Calculated properties

When Pd<sub>4</sub>Cu<sub>3</sub>Bi (No. 123) is calculated with r2SCAN, the per-atom electron population of the occupied Bi(6p) states is 3.2 and the band center ε_6p − E<sub>F</sub> of occupied Bi states is -4.56 eV.